Calculated properties

According to GGA-PBE, Pb₄SnSeTe₄ in Imm2, #44 (-1.2% uniaxial strain along [001]) has a unit-cell edge length a of 4.594 Å, a lattice constant b of 6.478 Å, a unit-cell edge length c of 22.67 Å, a mass per unit volume of 7.565 g/cm^3, a mean nearest-neighbor separation of 3.189 Å and a d_min(Sn–first shell) of 3.100 Å. Measurements on unstrained TiO2 (anatase, I41/amd) find a = 3.785, c = 9.513 Å (powder, diffraction database) and a density of 3.79 g/cm³ (single crystal). According to GGA-PBEsol, anatase TiO₂ in I4₁/amd, #141 (-1.5% biaxial strain in the (001) plane) has a unit-cell edge length a of 3.717 Å, a unit-cell edge length c of 9.799 Å, a mass per unit volume of 3.919 g/cm^3, a mean nearest-neighbor separation of 1.911 Å, a d_min(O–first shell) of 1.911 Å and a largest O–ligand distance in the first coordination shell of 2.003 Å. According to GGA-PBE, RuCoAl₂ in P4/mmm, #123 has a density of states N(E) averaged over approximately EF ± 0.2 eV of 0.564 states/eV per atom and an avg. Fermi velocity vF of 4.241 10⁵ m/s. According to WC, AlBN₂ in P3m1, #156 (remark: doubtful: it includes the strain energy of another functional's geometry) has an E_form of -1.05 eV atom⁻¹. At the GGA-PBE level, Cd₃Hg₃Be₅ZnS₁₂ in P31m, #157 (-1.5% biaxial strain in the (0001) plane) shows a V/N of 20.1 Å^3/atom. According to GGA-PBE, MoCo₃GeSi₃ in R3, #146 has a V/N of 12.4 Å^3/atom. According to GW (G₀W₀@PBE), OsSnSe in Pmn2₁, #31 (on the lattice of OsSnS) has a theoretical smallest direct gap of 1.334 eV. At the GGA-PBEsol level, SrY₂CoO₅ in Immm, #71 (+1.2% biaxial strain in the (001) plane) (remark: doubtful: the k-mesh, or the interpolation on it, may be too coarse) shows a net magnetic moment μ of 0.24 μB/atom. According to GGA-PBE, NbN in I4₁md, #109 (remark: without LO-TO splitting) has a maximum zone-center phonon frequency (no LO-TO splitting) of 569 1/cm. According to GGA-PBE, Rb₂TaNbO₆ in Fm3̄m, #225 (on the lattice of K2TaNbO6) (remark: without LO-TO splitting) has a maximum zone-center phonon frequency (no LO-TO splitting) of 861 1/cm. According to HSE, a two-dimensional (2D) nanosheet of Bi₂As₂SeS₃Te₂ has a theoretical electronic band gap of 1.26 eV. According to GGA-PBEsol, TiTaSiGe in Pmmm, #47 has a V/N of 15.4 Å^3/atom. According to r²SCAN, Nb₅O₁₂ in C2, #5 has a density of states N(E) averaged over approximately EF ± 0.4 eV of 0.262 states/eV per atom. According to r²SCAN+D3(BJ), tetragonal BiOBr (+0.75% uniaxial strain along [100]) has a min. optical phonon freq. at Γ (imag. as negative) of 58.24 1/cm. According to GGA-PBEsol, InGaAl₂O₆ in Cm, #8 (-3% uniaxial strain along [100], other dimensions held) has a mean nearest-neighbor separation of 1.840 Å, a d_min(In–first shell) of 2.089 Å and a largest In–ligand distance in the first coordination shell of 2.183 Å. According to DFT-LDA, Si₈CGe₇ in C2, #5 has a conduction-band effective mass of 0.27 m₀.